Task: estimate the GGA-PBEsol result for the band of the O-H stretch of weakly hydrogen-bonded OH bonded to Si (one mode per cell) at the reacting site after the step O-HfCl3* + glycol → O-HfCl2(OCH2CH2OH)* + HCl (earlier: HfCl4 binds at O-H and loses Cl as HCl) on alpha-cristobalite SiO2 (101) surface carrying 4.9 × 10¹⁴ single silanols/cm² (cell area 1.6 nm²) (remark: such values missed their lab check in r2SCAN+rVV10; another conformer than in r2SCAN+rVV10; the product may have lower forms).
Answer: harmonic vibrational wavenumber ν̃ 3602 cm⁻¹